{"formula": "ScRh3", "sg": "Pm-3m", "case": "(111) surface, 4.5 Å film", "xc": "PET-OMat-S (machine-learned potential)", "surface energy σ [J m⁻²]": 1.74}
{"formula": "AgSc3Mg2", "sg": "P4/mmm", "case": "neutral hydrogen interstitial, periodic cell with 24 atoms", "xc": "HSE06 hybrid DFT", "density of states N(E) averaged over approximately EF ± 0.4 eV [states/eV per atom]": 0.627}